Computed values

[CCSD(T)//ωB97X-D3(BJ)] protonolysis reaction AlH(CH3)2 + HN(CH3)2 → Al(N(CH3)2)(CH3)2 + H2 in the gas phase (remark: the same calculation in ωB97M-V missed its lab check on activation energies): activation enthalpy at 298 K (from separated reactants, singlet path) = -4.4 kJ/mol
[PBE0-D3(BJ)/SMD//B3LYP-D4] cleavage of the Ti–O bond by aqueous F⁻ in the Ti(OH)F2-OTi(OH)3 cluster model of TiO2, plus 3 explicit H2O, etchant conc. 1 M, route beginning with attachment of the incoming group to the metal (remark: this method missed its lab check; no saddle was found, so a constrained structure stands in for it; includes the metal's uptake of water; the metal may hold too few waters; forms with a further bridge, which can be much lower, were left out): Gibbs energy of the third transition state relative to the separated reactants (Ti-O breaks, 25 °C) = -4.4 kJ/mol
[ωB97M-V/SMD//B3LYP-D4] intermediate in the aqueous cleavage of the Si-C bond of SiF3-CH2OH (a cluster model of a low-k film, as made or after a plasma) by OH⁻, 3 further explicit waters, etchant at 1 mol/L, associative path; at this point: adduct: Si-C Wiberg bond order (bond to the leaving group) = 0.74, intrinsic atomic orbital charge on the central Si = 1.89 e, intrinsic atomic orbital charge on the leaving C = -0.49 e, Si-O Wiberg bond order (new bond) = 0.70
[HSE06] 4H-SiC in P63mc, S on C's site next to vanadium (V, which isn't a vacancy) on Si's site, 4H polytype, charge +2, spin 1/2, on the quasi-cubic site of C and the quasi-cubic site of Si, about Cs symmetry, nucleus: V with 4 C at 1.88 to 2.33 Å, 1 S at 2.38 Å and 1 Si at 2.61 Å, part of the defect and with the most spin: net spin on the atom (in its Voronoi cell) = 0.985 electrons, net s spin on the atom (in its PAW sphere) = 0.007 electrons, net d spin on the atom (in its PAW sphere) = 0.953 electrons
[r²SCAN+rVV10] a-InGaZnO4 (6.9 OH/nm²), gain peak (mostly the O-H stretch of hydrogen-bonded OH bonded to Ga and In) in the infrared difference spectrum (after less before, reacting groups only, field normal to the surface, 20 cm-1 line width) of the step O-H* + O-SiH2(NEt2)* → (O)2SiH2* + HNEt2 (earlier: SiH2(NEt2)2 binds at O-H and loses NEt2 as HNEt2), supercell cross-section 1.2 nm² (remark: not checked against measurements; one small patch, and a learned potential made the glass; the product may have lower forms): infrared intensity gained (per cell, as that of one line of the same height) = 11 km/mol
[PBEsol] wurtzite GaN co-doped with Zn (8.33% of cation sites) and Zr (8.33% of cation sites), (0001) film, 0% biaxial strain, Ga40Zn4Zr4N48 SQS cell, homogeneous polarization switching via the h-BN-like structure (remark: the same calculation in r2SCAN+rVV10 missed its lab check; real films switch at far lower fields): intrinsic coercive field from the path's steepest slope (forward) = 34.9 MV/cm, intrinsic coercive field from the path's steepest slope (backward) = 34.7 MV/cm
[r²SCAN with semicore states] amorphous ternary oxide containing gallium and zinc in a mole ratio of 1 to 5, O atom (bonded to 4 Zn at 1.93 to 1.98 Å), melt-quench model no. 4, without defects (remark: such values missed their lab check; a learned potential made the glass): quadrupole coupling C_Q of ¹⁷O = 1.58 MHz
[HISS] oxygen vacancy near the a-Al2O3/a-SiO2 interface, 2.6 angstroms inside the Al2O3 (amorphous) from interface 1 (remark: one site in one model; one charge is only metastable; the glass itself may hold the carrier; the same calculation in HSE06 missed its lab check): transition level above valence band of amorphous Al2O3 (0/-1) = 6.83 eV
[r²SCAN+rVV10] hydroxylated cubic bixbyite In2O3(111) (3.4 bridging OH/nm²), C atom (in C6H18N3Sn; bonded to 3 H and N; one of 6 alike) of the adsorbed product of the step O-H* + Sn(NMe2)4 → O-Sn(NMe2)3* + HNMe2, adsorbed at an areal density of 0.56/nm² (remark: the product may have lower forms): shortest bond length C-H = 1.09 Å, longest bond length C-H = 1.10 Å, bond length C-N = 1.47 Å, height above the adsorbate-free surface's top heavy atom = 1.8 Å
[LAK on r²SCAN geometries] amorphous ternary oxide containing indium and gallium in a mole ratio of 2 to 1, H atom (of a hydroxyl; nearest O at 0.981 and 1.77 Å; its O has Ga at 1.90 Å (which has 5 O), In at 2.19 Å (5 O)) at interstitial H (charge -1; as a hydroxyl; nearest metals Ga at 2.3 Å, Ga at 2.4 Å, In at 2.6 Å, In at 2.8 Å and Ga at 3.0 Å) (remark: such values missed their lab check, which had only other elements; a learned potential made the glass; it may ionize in a larger cell; metals trap two of the electrons, and in HSE06 such forms are almost never as stable as charge +1; includes a lasting rearrangement of the glass): quadrupole coupling C_Q of ²H = 0.238 MHz, field-gradient asymmetry η = 0.09
[LAK + Landauer transport] Ru on the Ni site at the Σ3 (111)[1-10] symmetric tilt grain boundary of CsCl-type NiAl, 1.76 solutes per nm² of boundary (remark: the same calculation in r2SCAN missed its lab check on pure metals' clean boundaries; may not be converged): specific resistance added to the clean boundary's = 0.117 fΩ m², specific resistance = 0.835 fΩ m², mean electron reflection probability = 47.4 %, Landauer conductance per area = 0.5677 ×10¹⁵ S/m²
[rev-vdW-DF2] O at a subsurface interstitial site of Ru(10-10), least strongly bound atom of the O adlayer (4.3 nm⁻², 3 per cell), lowest-energy site at a depth of 2.15 to 4.3 Å, other adatoms remaining on the surface (remark: this method missed its lab check on pure metals): energy relative to O on the surface = 3.85 eV